Calculated properties

Calculations on Mn replacing Hf in ordered Hf0.5Zr0.5O2 [Pc, no. 7] (polar orthorhombic phase, Hf and Zr in alternate (001) planes, charge +1, spin 2, about C1 symmetry, nucleus: Zr with 7 O at 2.02 to 2.33 Å, 3.28 Å from the atom with the most spin) with r2SCAN on HSE06 geometries (remark: not checked against measurements; a state with opposed spins is lower; the ground state is unsure; the sign means little, as η is near 1) yield a quadrupole interaction constant eQV_zz/h for zirconium-91 of 25.9 MHz.
Calculations on Os replacing Zr in monoclinic zirconia [P2_1/c, no. 14] (charge +2, spin 1, about C1 symmetry, nucleus: Zr with 7 O at 2.04 to 2.27 Å, 3.46 Å from the atom with the most spin) with DD-PBE0 on HSE06 geometries (remark: not checked against measurements) yield a quadrupole interaction constant eQV_zz/h for zirconium-91 of -28.1 MHz.